We ran MACE-MPA-0+D3(BJ) (machine-learned potential) on K2AlInO4 in P2/m and found that its enthalpy of formation is -2.15 eV per atom.

We ran GAM on Ba2Sr2P2O in I4/mmm and found that its enthalpy of formation is -1.12 eV per atom.

We ran r²SCAN on In2Ga4PAs5 in Pmm2 and found that its enthalpy of formation is -0.43 eV per atom.

When MgZn2O3 in P31m, trigonal is calculated with SOGGA, the enthalpy of formation is -1.82 eV per atom.

We ran SOGGA on L12 Ni3Sn in Pm-3m, cubic and found that its enthalpy of formation is -0.27 eV per atom. Measurements on Ni3Sn (P63/mmc) find a formation enthalpy of -97.3 kJ/mol (298 K).

We ran HSE on Ta2S5 in C2/m, monoclinic (remark: doubtful: it includes the strain energy of another functional's geometry) and found that its enthalpy of formation is -0.73 eV per atom.

We ran rMS-RPBEl on PtNi2Pb in I-4m2, tetragonal and found that its enthalpy of formation is 0.10 eV per atom.

When InGa2Ge in P4/mmm is calculated with WC, the enthalpy of formation is 0.09 eV per atom.

When A15 Zr3Au is calculated with r²SCAN, the enthalpy of formation is -0.39 eV per atom.

We ran HSE on Au2Ge2BiSb in Pm (remark: doubtful: it relaxed to a cell whose proportions differ from the given one's by over 8%) and found that its enthalpy of formation is 0.14 eV per atom.

When Sc3Pd2Zn in P4/mmm, tetragonal is calculated with r²SCAN, the enthalpy of formation is -0.77 eV per atom.

When RhCu in P4/nmm, tetragonal is calculated with HSE (remark: doubtful: it includes the strain energy of another functional's geometry), the enthalpy of formation is 0.03 eV per atom.